First-principles data

At the r2SCAN+D3(BJ) level, C2H3CuClN (P2_1/m, No. 11) (remark: without LO-TO splitting) shows a highest zone-center phonon of 3131 cm⁻¹.

According to vdW-DF3-opt2, ordered In0.25Al0.75P (Amm2, No. 38) (at 3 gigapascals) has a volume of 21.1 Å³ per atom.